Computed values

Q: What does LAK + Landauer transport give for copper at a Σ7 (0001) twist boundary in hexagonal close-packed ruthenium (substituting for Ru, 2.26 solute atoms per nm²) (remark: the same calculation in r2SCAN missed its lab check on pure metals' clean boundaries; the solute changed the boundary's structure; may not be converged)?
A: The solute-induced increase in specific grain boundary resistance is 0.047 fΩ m², the resistance-area product is 0.680 fΩ m², the ⟨R⟩, average electron reflection probability is 53.5 % and the G/A (Landauer) is 0.7872 ×10¹⁵ S/m².

Task: estimate the r2SCAN + Landauer transport result for the bcc-Mo Σ11[11̄0](113) STGB with Ti impurities (substituting for Mo, 1.01 solute atoms per nm²) (remark: this method missed its lab check on pure metals' clean boundaries; may not be converged).
Answer: solute-induced increase in specific grain boundary resistance -0.004 fΩ m², resistance-area product 0.854 fΩ m², ⟨R⟩, average electron reflection probability 51.0 % and G/A (Landauer) 0.5973 ×10¹⁵ S/m²

Q: What does r2SCAN + Landauer transport give for interstitial C at the Σ27 35.4° asymmetric GB (1 4̄ 1)/(1̄1 4̄ 5) in fcc Rh (site ranked 16 of 129 from the most stable by a learned potential, 1.09 solute atoms per nm²) (remark: this method missed its lab check on pure metals' clean boundaries)?
A: The solute-induced increase in specific grain boundary resistance is 0.023 fΩ m², the resistance-area product is 0.469 fΩ m², the ⟨R⟩ for electrons impinging from the (1 4̄ 1) grain is 52.6 %, the ⟨R⟩ for electrons impinging from the (1̄1 4̄ 5) grain is 52.3 % and the G/A (Landauer) is 1.119 ×10¹⁵ S/m².

Task: estimate the LAK + Landauer transport result for O at the Σ11 (332)[1-10] symmetric tilt grain boundary in fcc Cu (interstitial, 0.83 solute atoms per nm²) (remark: the same calculation in r2SCAN missed its lab check on pure metals' clean boundaries; may not be converged).
Answer: solute-induced increase in specific grain boundary resistance 0.086 fΩ m², resistance-area product 0.272 fΩ m², ⟨R⟩, average electron reflection probability 23.4 % and G/A (Landauer) 0.8585 ×10¹⁵ S/m²

Task: estimate the r2SCAN + Landauer transport result for sulfur incorporated on nickel sites at the Σ9 symmetric tilt GB (plane (221), rotation axis [11̄0]) in CsCl-type NiAl (4.06 solute atoms per nm²) (remark: this method missed its lab check on pure metals' clean boundaries; a lower structure may exist; the solute changed the boundary's structure; may not be converged).
Answer: solute-induced increase in specific grain boundary resistance 0.42 fΩ m², resistance-area product 1.54 fΩ m², ⟨R⟩, average electron reflection probability 62.0 % and G/A (Landauer) 0.4027 ×10¹⁵ S/m²

Task: estimate the r2SCAN + Landauer transport result for Ti on the Al site at the Σ3 (112)[11̄0] symmetric tilt grain boundary of CsCl-type RuAl (4.59 solute atoms per nm²) (remark: this method missed its lab check on pure metals' clean boundaries; may not be converged).
Answer: solute-induced increase in specific grain boundary resistance 0.077 fΩ m², resistance-area product 0.732 fΩ m², ⟨R⟩, average electron reflection probability 50.0 % and G/A (Landauer) 0.6829 ×10¹⁵ S/m²

Q: What does r2SCAN + Landauer transport give for Al at the Σ9 (221)[1-10] symmetric tilt grain boundary in fcc Ir (substituting for Ir, 4.51 solute atoms per nm²) (remark: this method missed its lab check on pure metals' clean boundaries; may not be converged)?
A: The solute-induced increase in specific grain boundary resistance is 0.338 fΩ m², the resistance-area product is 0.973 fΩ m², the ⟨R⟩, average electron reflection probability is 65.5 % and the G/A (Landauer) is 0.6739 ×10¹⁵ S/m².

Q: What does r2SCAN + Landauer transport give for Cl substituting for Si at the (111) twin boundary in MnP-type NiSi (0.88 solute atoms per nm²) (remark: this method missed its lab check on pure metals' clean boundaries; may not be converged)?
A: The solute-induced increase in specific grain boundary resistance is 0.17 fΩ m², the resistance-area product is 1.72 fΩ m², the ⟨R⟩, average electron reflection probability is 51.4 % and the G/A (Landauer) is 0.2977 ×10¹⁵ S/m².